r2SCAN+rVV10 run on Na (100)/LuS (100) interface finished: work of separation (WoS) = 0.477 J/m², d_min (film–substrate) = 2.81 angstrom, interfacial contact potential = 0.291 eV
r2SCAN+rVV10 run on rhombohedral InSe (0001)/LaVO4 (010) interface finished: work of separation (WoS) = 0.277 J/m², d_min (film–substrate) = 2.92 angstrom, interface dipole = -0.0839 eV
r2SCAN+rVV10 run on Nb (110)/CaSc2O4 (001) interface (remark: this method failed a lab check: work of separation) finished: work of separation (WoS) = 1.90 J/m²
r2SCAN+rVV10 run on bilayer SnSb2Te4 (remark: this method failed a lab check: work of separation) finished: reversible work of separation per unit interface area = 0.328 J/m²
r2SCAN+rVV10 run on Pb2ZrTiO6 (110) [perovskite (100)]/BaTe3 (001) interface finished: work of separation (WoS) = 0.302 J/m², d_min (film–substrate) = 3.19 angstrom, interface dipole = 0.529 eV
r2SCAN+rVV10 run on LaSF (001)/CuInSe2 (110) interface finished: work of separation (WoS) = 0.637 J/m², d_min (film–substrate) = 2.27 angstrom, interface dipole = -0.307 eV
r2SCAN+rVV10 run on Li (100)/Ti2N (111) interface finished: work of separation (WoS) = 1.98 J/m², d_min (film–substrate) = 1.98 angstrom, interfacial contact potential = -1.08 eV
r2SCAN+rVV10 run on K2PtS2 (001)/AgInSe2 (110) interface finished: work of separation (WoS) = 0.377 J/m², d_min (film–substrate) = 3.22 angstrom, interface dipole = -2.46 eV
r2SCAN+rVV10 run on LiC (011)/In4Sn3O12 (001) interface finished: work of separation (WoS) = 1.34 J/m², d_min (film–substrate) = 1.85 angstrom, interface dipole = -1.49 eV
r2SCAN+rVV10 run on Nb5Si3 (110)/Au (111) interface finished: work of separation (WoS) = 3.38 J/m², d_min (film–substrate) = 2.46 angstrom, interfacial contact potential = -1.23 eV
r2SCAN+rVV10 run on Bi4O7 (010)/Ge (111) interface finished: work of separation (WoS) = 1.43 J/m², d_min (film–substrate) = 1.77 angstrom, interface dipole = -0.734 eV
r2SCAN+rVV10 run on YF3 (010)/Mg3NF3 (100) interface finished: work of separation (WoS) = 0.540 J/m², d_min (film–substrate) = 2.03 angstrom, interface dipole = 0.620 eV
r2SCAN+rVV10 run on rhombohedral Al2O3 (0001)/Rb2Se (111) interface finished: work of separation (WoS) = 0.670 J/m², d_min (film–substrate) = 2.37 angstrom, interface dipole = 0.538 eV
r2SCAN+rVV10 run on CaF2 (111)/monoclinic BiVO4 (110) interface finished: work of separation (WoS) = 0.409 J/m², d_min (film–substrate) = 2.40 angstrom, interface dipole = 0.224 eV
r2SCAN+rVV10 run on TiSb2 (101)/Fe2B (101) interface finished: work of separation (WoS) = 2.34 J/m², d_min (film–substrate) = 2.29 angstrom, interfacial contact potential = 0.252 eV
r2SCAN+rVV10 run on I4/mcm Ta2Si(112) on R-3m GeSb2Te4(0001) (remark: this method failed a lab check: work of separation) finished: work of separation (WoS) = 2.07 J/m²
r2SCAN+rVV10 run on ThP (100)/BaAu2P4 (011) interface (remark: this method failed a lab check: work of separation) finished: work of separation (WoS) = 1.37 J/m²
r2SCAN+rVV10 run on Mo (100)/LaCuO2 (01-12) interface (remark: this method failed a lab check: work of separation) finished: work of separation (WoS) = 2.21 J/m²
r2SCAN+rVV10 run on In (101)/V8N (100) interface finished: work of separation (WoS) = 2.82 J/m², d_min (film–substrate) = 2.64 angstrom, interfacial contact potential = -0.946 eV
r2SCAN+rVV10 run on P21/c La2SiO5(100) on Fm-3m CaO(100) finished: work of separation (WoS) = 0.777 J/m², d_min (film–substrate) = 2.35 angstrom, interface dipole = 0.182 eV
r2SCAN+rVV10 run on In (001)/CoSi (100) interface finished: work of separation (WoS) = 1.87 J/m², d_min (film–substrate) = 2.57 angstrom, interfacial contact potential = -0.675 eV
r2SCAN+rVV10 run on TiGa3 (001)/α-W (110) interface finished: work of separation (WoS) = 4.94 J/m², d_min (film–substrate) = 2.59 angstrom, interfacial contact potential = -0.642 eV
r2SCAN+rVV10 run on I4/mmm K2MgH4(001) on F-43m ZnS(110) finished: work of separation (WoS) = 0.474 J/m², d_min (film–substrate) = 1.62 angstrom, interface dipole = -2.44 eV
r2SCAN+rVV10 run on W5Si3 (110)/AlP (110) interface (remark: this method failed a lab check: work of separation) finished: work of separation (WoS) = 2.25 J/m²
r2SCAN+rVV10 run on SrHg (100)/NaCl (100) interface (remark: this method failed a lab check: work of separation) finished: work of separation (WoS) = 0.444 J/m²
r2SCAN+rVV10 run on Al (100)/Cu6Sn5 (110) interface finished: work of separation (WoS) = 1.81 J/m², d_min (film–substrate) = 2.44 angstrom, interfacial contact potential = -0.120 eV
r2SCAN+rVV10 run on tetragonal ZrO2 (100)/ScAuSn (110) interface finished: work of separation (WoS) = 1.87 J/m², d_min (film–substrate) = 2.09 angstrom, interface dipole = -2.11 eV
r2SCAN+rVV10 run on LaMg3 (110)/cubic TaN (100) interface, coincidence cell 2 finished: work of separation (WoS) = 1.94 J/m², d_min (film–substrate) = 2.13 angstrom, interfacial contact potential = 0.622 eV
r2SCAN+rVV10 run on Mg2NF (001)/Ba2NF (10-14) interface finished: work of separation (WoS) = 1.41 J/m², d_min (film–substrate) = 2.10 angstrom, interface dipole = 0.980 eV
r2SCAN+rVV10 run on HfO2 (010) (Pbca)/triclinic HfZrO4 (001) [baddeleyite (001)] interface finished: work of separation (WoS) = 3.34 J/m², d_min (film–substrate) = 2.02 angstrom, interface dipole = -0.0940 eV
r2SCAN+rVV10 run on Li2O (111)/CoAl2O4 (111) interface finished: work of separation (WoS) = 1.22 J/m², d_min (film–substrate) = 1.77 angstrom, interface dipole = -2.77 eV
r2SCAN+rVV10 run on Pm-3m KTaO3(110) on Fd-3m Si(110) finished: work of separation (WoS) = 1.67 J/m², d_min (film–substrate) = 1.72 angstrom, interface dipole = -2.78 eV